{"formula": "Janus WSSe homobilayer with atomic sequence Se-W-S-S-W-Se and stacking sequence AbA BcB from bottom to top", "case": "at +4% biaxial strain, sites lettered from the bottom, anions in capitals", "xc": "r2SCAN+rVV10", "remark": "not checked against measurements", "distance from the top atomic plane of the lower layer to the bottom atomic plane of the upper layer [Å]": 3.041, "electrostatic potential jump from the vacuum below to the vacuum above [mV]": -74.4, "interlayer C-mode frequency (rigid-layer approximation) [1/cm]": 16.3, "rigid-layer LBM frequency [1/cm]": 28.0, "K-point splitting of the top two valence bands [meV]": 79, "V_top − V_bottom (mean electrostatic potential at each layer's atoms) [mV]": -74.3}
{"formula": "clean AlN(10-10) slab", "case": "Cl atom (in Cl3Si; bonded to Si; Cl-Si 2.02 Å; one of 2 alike) of the adsorbed product of the step Si2Cl6 → SiCl3* + SiCl3* (SiCl3 = trichlorosilyl), coverage 1.08 per nm²", "xc": "PBEsol ΔSCF on r2SCAN+rVV10 geometries", "remark": "not checked against measurements; the product may have lower forms", "E_B(Cl 2p3/2) − E_B(Cl 2p3/2, Cl bonded to Si in Si2Cl6 gas) [eV]": -1.32}
{"formula": "α-cristobalite SiO2(101) with 4.9 single silanols per nm²", "case": "band of the C-C stretch of CH2 bonded to two C (mixed with the bend of CH bonded to two C and Ir; 2 modes per cell) at the reacting site after the step O-H* + Ir(MeCp)(chd) → O-Ir(chd)* + MeCpH (chd = 1,3-cyclohexadiene), 1.6 nm² cell", "xc": "r2SCAN+rVV10", "remark": "the product may have lower forms", "average bond length for the stretching mode [Å]": 1.518, "longitudinal Cartesian force constant between the bonded atoms [eV/Å²]": 18.0, "contribution of the assigned motion to the band [%]": 39}
{"formula": "GaSb", "sg": "F-43m", "case": "Be on Ga's site at the Ga core of the 30° Shockley partial, Burgers vector 1/6⟨112⟩, line along ⟨110⟩, glide plane (111), core structure: glide set, with its core atoms paired along the line, one defect per 17.3 Å of line", "xc": "HSE06 on r2SCAN geometries", "remark": "not checked against measurements; an electronic state is unsure", "ground-state charge of the core-segregated defect with E_F at the middle of the band gap [e]": -1, "lowest-formation-energy charge state in the bulk crystal, E_F at midgap [e]": -1}
{"formula": "Ge-H bond breaking of GeH2(GeH3)-H, modeling germanium, by water with the help of NH3 in aqueous medium", "case": "3 further explicit waters, etchant at 1 mol/L, direct path with no adduct", "xc": "r2SCAN-D4/SMD//B3LYP-D4", "remark": "this method missed its lab check; ωB97M-V's barriers for Ge and SiGe are far above those from measured etch rates", "activation free energy at 25 °C (largest rise from the reactants or any earlier minimum) [kJ/mol]": 131.1, "log10(k_Eyring/s⁻¹) per bond at 25 °C with 1 mol/L etchant": -10.2}
{"formula": "(111)-oriented TiN with O on every N site of the next growth layer and H attached to one of every three such O atoms", "case": "surface O atom (bonded to 3 Ti, and to C of the adsorbate; 0.1 Å above the adsorbate-free surface's top heavy atom) beside intact adsorbed CF2, coverage 1.08 per nm²", "xc": "PBEsol ΔSCF on r2SCAN+rVV10 geometries", "remark": "its lab check passed, but had no case like this; an idealized termination; at best metastable, as a reacted form is lower", "binding energy of the O 1s photoemission line (zero at the Fermi level, calibrated using one measured line) [eV]": 532.51}
{"formula": "amorphous SiO2 containing one OH for every six silicon atoms (simulated as Si36O75H6)", "case": "reaction Si-O + H2S → Si-SH + H-O of one molecule with one Si-O bond, at one 1.61 Å bond picked as typical, with the attacked Si bonded to 4 O, and the leaving O to 2 Si at an angle of 150° to the bond", "xc": "r2SCAN+rVV10", "remark": "the glass is a bond-switching model", "ZPE(pre-reaction complex) − ZPE(free molecule) − ZPE(empty glass) [eV]": 0.05, "ZPE correction to the TS energy (relative to the gas-phase molecule and the empty glass) [eV]": 0.11, "ZPE(products) − ZPE(free reactant molecule) − ZPE(empty glass) [eV]": 0.14}
{"formula": "GaN(0001), with three Cl for every four top Ga atoms", "case": "ligand transfer Cl* + HCOOH → HCOO* + HCl, which hands HCOO to a top Ga atom (originally bonded to 3 N and 2 Cl), 1.05 nm² cell", "xc": "RPBE//r2SCAN+rVV10", "remark": "not checked against measurements; the polar slab has an unscreened field", "adsorption energy before reaction (negative if bound) [eV]": 0.46, "ΔE_r between separated reactants and separated products, surface in its lowest-lying structure found [eV]": -0.08}
{"formula": "gas-phase reaction Sb(CF3)3 → Sb(CF3)2 + CF3", "xc": "a collision-limit estimate on r2SCAN-D4//PBE0-D3(BJ)", "remark": "not checked against measurements", "log10 of an upper bound on the high-pressure rate constant in s⁻¹ at 300 °C": 0.8, "log10 of an upper bound on the high-pressure rate constant in s⁻¹ at 400 °C": 3.7}
{"formula": "amorphous indium gallium zinc oxide with an atomic ratio of In:Ga:Zn = 3:2:1", "case": "O atom (bonded to 3 In; 2.36 Å from the defect) at interstitial H (charge -1; as a hydroxyl; nearest metals Ga at 2.4 Å, In at 2.5 Å, In at 2.8 Å, In at 3.0 Å and In at 3.6 Å)", "xc": "LAK on r2SCAN geometries", "remark": "such values missed their lab check; a learned potential made the glass; it may ionize in a larger cell; metals trap two of the electrons, and in HSE06 such forms are almost never as stable as charge +1", "¹⁷O NMR quadrupolar coupling parameter C_Q [MHz]": 4.57}
{"formula": "amorphous indium gallium zinc oxide with an atomic ratio of In:Ga:Zn = 5:1:3", "case": "In atom (bonded to 5 O at 2.07 to 2.20 Å), defect-free, quenched sample 5", "xc": "r2SCAN with semicore states", "remark": "such values missed their lab check, which had only other elements; a learned potential made the glass", "¹¹⁵In nuclear quadrupole coupling constant (C_Q) [MHz]": -198}
{"formula": "one Ga atom on suspended single-layer 1H-WS2 with one O substituting for S on the upper side", "case": "where it lands from below", "xc": "r2SCAN+rVV10", "Bader charge of Ga [e]": 0.68, "minimum Ga–S distance [Å]": 2.65, "minimum Ga–W distance [Å]": 3.45}
{"formula": "reactant complex of the gas-phase reaction Mo(MeCp)(CO)(NO) + Si(OH)(CH3)(OSiH3)2 → MoH(OSi(CH3)(OSiH3)2)(MeCp)(CO)(NO)", "case": "singlet; second reactant: a molecular model of a silanol beside a methyl; surface modeled: a low-k organosilicate", "xc": "ωB97X-D3(BJ)", "hydrogen–oxygen distance for the bond that the reaction cleaves [Å]": 0.97, "Mayer bond index of the H-O bond that the reaction cleaves": 0.92, "d(Mo–H) for the bond formed by the reaction [Å]": 3.89, "Mayer bond order of the Mo–H bond formed in the reaction": 0.00, "d(Mo–O) for the bond formed by the reaction [Å]": 4.17, "Mayer bond order of the Mo–O bond formed in the reaction": 0.00}
{"formula": "reaction Al(C2H5)2(Cp)* → Al(C2H5)(Cp)* + C2H5* on Al-terminated NiAl(100)", "xc": "optB88-vdW//rev-vdW-DF2", "remark": "the same calculation in rev-vdW-DF2 missed its lab check", "E_TS relative to the gas-phase reactant [eV]": -2.56}
{"formula": "aqueous acid–base equilibrium [Ag(CH2N5)(H2O)] ⇌ H⁺ + [Ag(CH2N5)(OH)]⁻", "case": "ligand, in any protonation state: 5-aminotetrazolate", "xc": "DLPNO-CCSD(T)/CBS//B3LYP-D4 plus ωB97M-V/SMD solvation with no outer waters and a literature proton hydration energy", "remark": "the same calculation in ωB97M-V/SMD missed its lab check; the method's mean absolute error on like measurements is 4.4 log units", "pK_a at 25 °C": 11.1}
{"formula": "α-MoO3", "sg": "Pnma", "case": "Au on Mo's site", "xc": "r2SCAN+rVV10 with HSE06 band edges", "remark": "spin-orbit coupling matters here, and is left out; less sure for a partly filled d or f shell; the host's gap is unsure", "(1+/0) defect level above the top of the valence band [eV]": 1.05, "(1+/0) defect level below the bottom of the conduction band [eV]": 2.20, "(0/1-) defect level above the top of the valence band [eV]": 2.31, "(0/1-) defect level below the bottom of the conduction band [eV]": 0.93, "(1-/3-) defect level above the top of the valence band [eV]": 2.35, "(1-/3-) defect level below the bottom of the conduction band [eV]": 0.90}
{"formula": "the transition state of the gas-phase abstraction Sn(CH3)4 + Cl → Sn(CH2)(CH3)3 + HCl", "case": "doublet path", "xc": "ωB97X-D3(BJ)", "magnitude of the imaginary vibrational frequency [1/cm]": 964, "q_Hirshfeld (first reactant fragment) [e]": 0.19, "sum of atomic spin populations over the first reactant": 0.67}
{"formula": "beta-Ga2O3", "case": "complex of iron substituting for gallium and germanium substituting for gallium, charge +1, spin 5/2, on the Ga site with 4 O at a mean 1.84 Å and the Ga site with 6 O at a mean 2.00 Å, about C1 symmetry, nucleus: O with 3 Ga at 1.87 to 2.09 Å and 1 Fe at 2.05 Å, 2.05 Å from the atom with the most spin", "xc": "HSE06", "isotropic ¹⁷O hyperfine constant A_iso [MHz]": -9.98, "anisotropic ¹⁷O hyperfine coupling constant b (A∥ = a + 2b) [MHz]": -2.87, "quadrupolar coupling constant χ of oxygen-17 [MHz]": -2.60, "asymmetry parameter η": 0.35, "Voronoi spin population of the atom [electrons]": 0.088, "site-projected net spin of s character (PAW sphere) [electrons]": 0.006}
{"formula": "tetragonal SrTiO3", "sg": "I4/mcm, tetragonal", "case": "silver substituting for titanium, net spin 1 μB at charge 0 and 2 μB at charge -1", "xc": "HSE06 + one-dimensional multiphonon theory", "remark": "one charge is never the lowest (negative U); the carrier changes its orbital on the way; depends on the cell's size; may include a distortion of the host itself; from an extrapolated curve; other routes probably dominate; such values missed their lab check badly, and real capture can be far faster", "direct multiphonon hole capture cross-section at 300 K, charge state -1 [cm²]": 1.5e-15, "direct multiphonon hole capture cross-section at 150 K, charge state -1 [cm²]": 2.6e-15, "direct multiphonon hole capture cross-section at 450 K, charge state -1 [cm²]": 1e-15, "direct multiphonon hole capture coefficient at 300 K for the defect in charge state -1 [cm³/s]": 9.8e-09, "thermal activation energy of σ_p near 300 K, hole capture by the defect in charge state -1 [eV]": -0.02}
{"formula": "ZrSiO4", "sg": "I41/amd, tetragonal", "case": "complex of fluorine substituting for oxygen and an oxygen vacancy, charge 0, spin 1/2, about Cs symmetry, nucleus: Zr with 6 O at 2.11 to 2.27 Å and 1 F at 2.28 Å, 3.07 Å from the atom with the most spin", "xc": "DD-PBE0 on HSE06 geometries", "remark": "hardly checked against measurements for such a metal; this charge is never the stable one; much of the isotropic part may be the PAW potential's error; the isotropic part is numerically unsure by about 3 MHz; the orbital term is left out, and may be large; the isotropic part lacks core polarization", "⁹¹Zr isotropic hyperfine coupling constant [MHz]": -47.2}
{"formula": "alpha-Al2O3", "case": "complex of lanthanum substituting for aluminum and yttrium substituting for aluminum, charge +2, spin 1, about C1 symmetry, nucleus: Al with 5 O at 1.78 to 2.01 Å, 2.28 Å from the atom with the most spin", "xc": "r2SCAN on HSE06 geometries", "²⁷Al nuclear quadrupole coupling constant (NQCC) [MHz]": 7.33, "Voronoi spin population of the atom [electrons]": -0.004}
{"formula": "wurtzite ZnO with Na on 4.17% of the cation sites and Al on 4.17% of the cation sites", "case": "stress-free, one quasi-random Zn44Na2Al2O48 cell, lowest unconstrained path found for polarization reversal in 48 formula units", "xc": "LDA", "remark": "not checked against measurements", "energy barrier for polarization reversal [meV per formula unit]": 57.4}
{"formula": "a-InGaO (In:Ga = 2:1)", "case": "O atom (bonded to 4 In at 2.06 to 2.36 Å), defect-free, quenched sample 3", "xc": "r2SCAN with semicore states", "remark": "such values missed their lab check; a learned potential made the glass", "¹⁷O NMR quadrupolar coupling parameter C_Q [MHz]": 2.60}
{"formula": "gas-phase dissociation Sc(NH2)(OEt)2⁺ → Sc(NH2)(OEt)⁺ + OEt", "xc": "ωB97M-V//ωB97X-D3(BJ)", "remark": "not checked against measurements; a structure keeps a stray imaginary mode", "dissociation energy (T = 0 K) [eV]": 2.37}